First-principles data

Calculations on YGaN2 [R-3m] with DFT-PBEsol yield a ρ of 6.564 g/cm³, a nearest-neighbor distance averaged over all atoms of 2.249 Å, a lattice constant a of 3.277 Å, a c-axis lattice parameter of 15.23 Å and a ⟨d⟩ from the Ga site to its 6 NNs of 2.218 Å.
With DFT-PBEsol, we obtain for CaCd2S3 [Cmmm] a ρ of 4.244 g/cm³, a nearest-neighbor distance averaged over all atoms of 2.583 Å, a lattice constant a of 5.138 Å, a lattice constant b of 14.58 Å, a c-axis lattice parameter of 3.773 Å and a ⟨d⟩ from the Ca site to its 8 NNs of 3.068 Å.
Calculations on MgGe2SnTe5 [P3m1] with rev-vdW-DF2 yield a ρ of 6.001 g/cm³, a nearest-neighbor distance averaged over all atoms of 2.935 Å, a lattice constant a of 4.258 Å, a c-axis lattice parameter of 16.33 Å and a ⟨d⟩ from the Mg site to its 3 NNs of 2.836 Å.
Calculations on NdAu2Sn2 [I4/mmm] with DFT-PBEsol yield a ρ of 10.82 g/cm³, a nearest-neighbor distance averaged over all atoms of 2.875 Å, a lattice constant a of 4.629 Å, a c-axis lattice parameter of 11.11 Å and a ⟨d⟩ from the Sn site to its 5 NNs of 2.715 Å.